Q: What does PBE0@PBE give for a sheet of Al4TeSe2S (+1% uniaxial strain in its plane, at right angles to a shortest lattice vector)?
A: The calculated energy gap is 2.86 eV.

Q: What does PBEsol+SOC give for ZrPtGe<sub>2</sub> in #31?
A: The calculated energy gap is 0.00 eV.

Task: estimate the hybrid DFT (HSE06) result for MgCdZnO<sub>3</sub> in #156 (biaxially strained by -0.5% in the (0001) plane).
Answer: calculated energy gap 1.28 eV

Task: estimate the GW (G0W0 from PBE) result for GeSi<sub>2</sub>O<sub>6</sub> in #5.
Answer: calculated energy gap 7.83 eV

Q: What does hybrid DFT (HSE06) give for MnIn2O4 in Fd-3m (-1.5% biaxial strain in the (001) plane)?
A: The calculated energy gap is 2.10 eV.

Task: estimate the HSE06@PBE result for Ga<sub>7</sub>Te<sub>10</sub> in #155 (at 4 GPa).
Answer: calculated energy gap 1.49 eV

Q: What does HSE06@PBE give for Ga<sub>4</sub>B<sub>3</sub>P<sub>7</sub> in #8 (+3% strain along the [001] axis, no transverse cell relaxation)?
A: The calculated energy gap is 1.37 eV.

Q: What does GFN1-xTB (tight binding) give for ZrTi<sub>3</sub>O<sub>8</sub> in #3 (ε_[001] = -0.8%, uniaxial)?
A: The calculated energy gap is 1.90 eV.

Task: estimate the DFT (r2SCAN) result for Ti4CrFe2Pt in R3m.
Answer: calculated energy gap 0.00 eV

Task: estimate the PW91 result for HfTi<sub>5</sub>N<sub>6</sub> in #187.
Answer: calculated energy gap 0.00 eV

Task: estimate the HSE06@PBE result for BaSr7Zn4S12 in Pm.
Answer: calculated energy gap 3.40 eV

Task: estimate the PBEsol+D3(BJ) result for lithium nitrate in R-3c (-0.5% uniaxial strain along [11-20]).
Answer: calculated energy gap 3.06 eV

Task: estimate the GFN1-xTB (tight binding) result for BN in Fmm2 (+1% uniaxial strain along [010]).
Answer: calculated energy gap 3.80 eV
When unstrained BN (phase not stated) is measured, the band gap is 6.4 eV (300 K, indirect).

Task: estimate the HSEsol result for a freestanding sheet of SnSe<sub>2</sub>.
Answer: calculated energy gap 1.39 eV

Q: What does hybrid DFT (HSE06) give for Rb4GaVF12 in P-3m1 (+1.5% uniaxial strain along [0001])?
A: The calculated energy gap is 2.83 eV.

Q: What does HSE06@PBE give for LaLuAl<sub>2</sub>O<sub>6</sub> in #164?
A: The calculated energy gap is 5.07 eV.

Q: What does PBE0 give for Al3PAsSb in P3m1 (+2% uniaxial strain along [11-20])?
A: The calculated energy gap is 1.76 eV.

Task: estimate the DFT-PBEsol result for wurtzite BeO (biaxially strained by -1% in the (0001) plane).
Answer: calculated energy gap 7.62 eV
When unstrained BeO (P63mc) is measured, the band gap is 10.6 eV.

Task: estimate the r²SCAN+D3(BJ) result for Re2Mo2S3Te5 in Pm.
Answer: calculated energy gap 0.00 eV

Task: estimate the DFT (LDA) result for LiAlNCl in #160.
Answer: calculated energy gap 4.14 eV

Task: estimate the DFT-PBE result for LiCaCu<sub>4</sub> in #65 ((100) plane strained biaxially by +1.5%, remaining dimensions unchanged).
Answer: calculated energy gap 0.00 eV

Task: estimate the DFT-PBEsol result for Ru<sub>2</sub>IrNiSi<sub>8</sub> in #10.
Answer: calculated energy gap 0.00 eV

Q: What does DFT-PBE give for FeCo<sub>7</sub> in #35 (ε_[010] = +2%, uniaxial)?
A: The calculated energy gap is 0.00 eV.

Q: What does HSE06@PBE give for vacancy-ordered double perovskite Cs<sub>2</sub>SnCl<sub>6</sub> in #225 (biaxially strained by -1% in the (001) plane)?
A: The calculated energy gap is 3.93 eV.
When unstrained Cs2SnCl6 (vacancy-ordered double perovskite, Fm-3m) is measured, the band gap is 3.9 eV.